Calculated properties

BaIn₂Sn₆ in Immm was studied in DFT-r2SCAN, where its principal component of the electric field gradient at the barium site equals 9.46 ×10²¹ V/m², its η of the EFG at Ba equals 0.37, its size of the Ba NMR quadrupolar coupling CQ equals 54.0 MHz, its highest zero-field quadrupole resonance frequency of the Ba nuclei equals 27.6 MHz, its principal component of the electric field gradient at the indium site equals 3.03 ×10²¹ V/m² and its η of the EFG at In equals 0.61.

HfPd₄In₃ in I4/mmm was studied in DFT-r2SCAN, where its reflectance (λ = 450 nm) equals 45 %, its reflectance (λ = 550 nm) equals 55 %, its reflectance (λ = 633 nm) equals 55 % and its reflectance (λ = 650 nm) equals 56 %.

Within DFT-HSE06, K₂Ag₂MgCl₆ in R3̄m is found to have a calculated direct gap Eg^dir of 4.11 eV and a calculated band gap including spin-orbit coupling of 4.04 eV.

Rb₂AlBr₅ in I4mm was studied in DFT-HSE06, where its calculated band gap Eg equals 4.43 eV.

Within DFT-r2SCAN, V₂W in Fd3̄m is found to have a color coordinate L* of 83, a CIELAB red-green coordinate a* of -3, a colour coordinate b* of 1 and a chroma in the CIE L*a*b* colour space of 4.

Within DFT-r2SCAN, HfAu₃ in Pmmn is found to have a density of states at the Fermi energy including spin-orbit interaction of 0.40 per eV per atom.

SnTeS₄ in P2/m was studied in r2SCAN+rVV10, where its average Bader volume per Sn atom equals 14.7 Å3, its average Bader volume per Te atom equals 19.4 Å3 and its average Bader volume per S atom equals 27.4 Å3.

RbSc(SO₄)₂ in P3̄m1 was studied in r2SCAN+SOC, where its spin splitting of the valence band equals 0.00 meV, its valence-band spin-splitting constant equals 0.00 eV Å, its conduction-band spin splitting Δc equals 0.00 meV and its spin-splitting coefficient αCB equals 0.00 eV Å.